DFT results

Ge2Si (space group P2/m), (100) surface, 10.3 Å film, hydrogen-capped
functional: LDA
E_vac − E_CBM: 3.47 eV

ScSe2 (space group C2/m), (001) surface, 15.7 Å film
functional: LDA
E_vac − E_CBM: 4.75 eV

(10-11) trigonal Mg2SrH6 surface (space group P-31m), 10.0 Å film
functional: r²SCAN
E_vac − E_CBM: 1.98 eV

(100) monoclinic HgTl2Br4 surface (space group C2/m), 11.8 Å film
functional: PBEsol
E_vac − E_CBM: 3.98 eV